Calculated properties

With r²SCAN on HSE06 geometries, we obtain for Mg on Si's site next to interstitial Cu in alpha-quartz SiO2 (P3221) (charge +2, spin 3/2, about C1 symmetry, nucleus: Cu with 3 O at 1.85 to 1.94 Å, part of the defect, 3.95 Å from the atom with the most spin) (remark: transition-metal guests' couplings missed their lab check; much of the isotropic part may be the PAW potential's error; the orbital term is left out, and may be large) an isotropic ⁶³Cu hyperfine coupling a of -48.6 MHz.
With HSE06 hybrid DFT, we obtain for silicon-site copper in 3C-SiC (F-43m) (3C polytype, charge -2, spin 1/2, about C1 symmetry, nucleus: Cu with 4 C at 2.01 to 2.04 Å, part of the defect and with the most spin) (remark: transition-metal guests' couplings missed their lab check; much of the isotropic part may be the PAW potential's error; the orbital term is left out, and may be large) an isotropic ⁶³Cu hyperfine coupling a of -151 MHz.